{"compound": "monoclinic HfO2", "space_group": "No. 14", "system": "O_i–W_Hf pair, -1 charge state, S = 1/2, symmetry close to C1", "method": "DD-PBE0 on HSE06 geometries", "total spin-up minus spin-down population of the Hf atoms [electrons]": 0.02, "total spin-up minus spin-down population of the O atoms [electrons]": 0.21, "total spin-up minus spin-down population of the W atoms [electrons]": 0.77}